r2SCAN on PBEsol geometries predicts that a random distribution of aluminum vacancies in cubic AlMo3 (space group Pm-3n, no. 223) (concentration 48% on the aluminum sublattice, 12.0 per 100 sites overall) has a N(E_F) of 0.77 states/(eV atom).
PBEsol gives a random distribution of aluminum vacancies in cubic LuAl2 (space group Fd-3m, no. 227) (concentration 9% on the aluminum sublattice, 5.9 per 100 sites overall) a N(E_F) of 0.67 states/(eV atom).
PBEsol gives C atoms randomly occupying interstitial sites in cubic Rh (elemental rhodium) (space group Fm-3m, no. 225) (2.9 for every 100 atomic sites of the perfect crystal) a N(E_F) of 1.3 states/(eV atom).
LDA on PBEsol geometries gives randomly placed N vacancies in HfN (space group Fm-3m) (12.0 per 100 lattice sites, or 24% of the N sites) a N(E_F) of 0.37 states/(eV atom).
r²SCAN predicts that a freestanding 0.71 nm thick membrane with (10-10) surface orientation, made of hexagonal Os (osmium) (space group P6_3/mmc, no. 194) (6-atomic-layer slab, Os-terminated on both sides with an unrelaxed first interlayer spacing of 0.79 Å) (remark: magnetic here, unlike the bulk, perhaps spuriously; functionals differ widely on its moments) has a N(E_F) of 1.13 states/(eV atom).
r²SCAN gives a freestanding [110]-oriented nanowire, 1.97 nm in diameter, of cubic NiSi2 (nickel disilicide) (space group Fm-3m, no. 225) (modeled as a periodic Ni30Si59 cell of 89 atoms) a N(E_F) of 0.252 states/(eV atom).
r2SCAN on PBEsol geometries gives N atoms randomly occupying interstitial sites in tetragonal WSi2 (tungsten silicide) (space group I4/mmm, no. 139) (5.8 for every 100 atomic sites of the perfect crystal) a N(E_F) of 0.13 states/(eV atom).
PBEsol on rescaled r2SCAN geometries gives a freestanding [110]-oriented nanowire, 0.45 nm in diameter, of cubic Nb (columbium) (space group Im-3m, no. 229) (4-atom repeat unit) (remark: run without spin, though it may be magnetic) a N(E_F) of 1.84 states/(eV atom).
PBEsol predicts that C atoms randomly occupying interstitial sites in cubic Ta (elemental tantalum) (space group Im-3m, no. 229) (6.0 for every 100 atomic sites of the perfect crystal) has a N(E_F) of 1.1 states/(eV atom).
PBEsol on rescaled r2SCAN geometries predicts that a freestanding 1.1 nm thick membrane with (100) surface orientation, made of cubic Mo (molybdenum) (space group Im-3m, no. 229) (thickness of 7 atomic planes) (remark: functionals differ widely on its moments) has a N(E_F) of 1.09 states/(eV atom).
PBEsol on rescaled r2SCAN geometries predicts that a freestanding 0.64 nm thick membrane with (100) surface orientation, made of cubic TiN (titanium(III) nitride) (space group Fm-3m, no. 225) (thickness: 3 atomic layers, adsorbate: N (ordered, top side only), coverage: 5.6 atoms/nm²) has a N(E_F) per atom of the conductor of 0.390 states/(eV atom).
PBEsol on rescaled r2SCAN geometries predicts that a free-standing 1.26 nm diameter [001] nanowire of NiSi (space group Pnma) (58 atoms per repeat, as Ni29Si29) (remark: partly reconstructed from the ideal cut) has a N(E_F) of 0.392 states/(eV atom).
PBEsol predicts that H atoms randomly occupying interstitial sites in cubic Cu (copper) (space group Fm-3m, no. 225) (12.0 for every 100 atomic sites of the perfect crystal) has a N(E_F) of 0.26 states/(eV atom).
PBEsol + non-self-consistent spin-orbit coupling on rescaled r2SCAN geometries gives a freestanding 2.32 nm thick membrane with (110) surface orientation, made of cubic RuAl (ruthenium monoaluminide) (space group Pm-3m, no. 221) (thickness of 11 atomic planes) (remark: functionals differ widely on its moments) a N(E_F) of 0.818 states/(eV atom).
r²SCAN predicts that a freestanding 0.43 nm thick membrane with (0001) surface orientation, made of hexagonal WC (tungsten monocarbide) (space group P-6m2, no. 187) (3-layer slab, W-terminated on both sides) has a N(E_F) of 0.180 states/(eV atom).
PBEsol predicts that randomly distributed substitutional Al on Ru sites in tetragonal Al3Ru2 (space group I4/mmm, no. 139) (concentration 30% on the ruthenium sublattice, 12.0 per 100 sites overall) has a N(E_F) of 0.25 states/(eV atom).
RPBE on rescaled r2SCAN geometries gives a freestanding [111]-oriented nanowire, 1.27 nm in diameter, of cubic Al (aluminium) (space group Fm-3m, no. 225) (55-atom repeat unit) a N(E_F) of 0.391 states/(eV atom).
PBEsol gives randomly distributed substitutional Ru on Si sites in cubic RuSi (ruthenium monosilicide) (space group Pm-3m, no. 221) (concentration 6% on the silicon sublattice, 2.8 per 100 sites overall) a N(E_F) of 0.25 states/(eV atom).
PBEsol + non-self-consistent spin-orbit coupling on rescaled r2SCAN geometries predicts that a freestanding 0.73 nm thick membrane with (111) surface orientation, made of cubic W (wolfram) (space group Im-3m, no. 229) (thickness of 8 atomic planes) (remark: functionals differ widely on its moments) has a N(E_F) of 1.43 states/(eV atom).
PBEsol gives randomly placed Al atoms on Zr sites in Al3Zr (space group I4/mmm) (D023 structure, 12.0 per 100 lattice sites, or 48% of the Zr sites) a N(E_F) of 0.41 states/(eV atom).
RPBE on rescaled r2SCAN geometries gives a freestanding 0.64 nm thick membrane with (110) surface orientation, made of cubic AlIr (space group Pm-3m, no. 221) (thickness: 3 atomic layers, adsorbate: H (ordered, top side only), coverage: 7.9 atoms/nm²) a N(E_F) per atom of the conductor of 0.564 states/(eV atom).
PBEsol gives a-Mo30Si45O25 (quenched from the melt) (remark: its elements have begun to separate, so it may depend on the cell's size; a learned potential made the glass) a DOS at the Fermi level of 0.34 states/(eV atom).
RPBE on rescaled r2SCAN geometries predicts that a free-standing 1.9 nm thick (111) film of Ag (space group Fm-3m) (8 atomic layers) has a N(E_F) of 0.291 states/(eV atom).
LDA on PBEsol geometries gives randomly distributed substitutional Ti on Si sites in orthorhombic TiSi (titanium monosilicide) (space group Pnma, no. 62) (concentration 12% on the silicon sublattice, 6.2 per 100 sites overall) (remark: run without spin, though such a defect may be magnetic) a N(E_F) of 0.64 states/(eV atom).